Computed values

We ran HSE06 + one-dimensional multiphonon theory on a Ti interstitial (Ti_i) in monoclinic hafnium oxide (spin magnetic moments of 1 and 0 μB in charge states +1 and 0, respectively) (remark: the spin is unsure; near or past the s-wave limit, so it only shows fast capture; such values missed their lab check badly, and real capture can be far faster) and found that its direct multiphonon electron capture cross-section at 300 K, charge state +1 is 8.6e-13 cm², its direct multiphonon electron capture cross-section at 150 K, charge state +1 is 1.8e-12 cm², its direct multiphonon electron capture cross-section at 450 K, charge state +1 is 5.2e-13 cm², its electron capture coefficient Cn at 300 K by direct multiphonon capture, initial charge state +1 is 8e-06 cm³/s and its activation energy of the electron capture cross-section near 300 K, charge state +1 is -0.03 eV.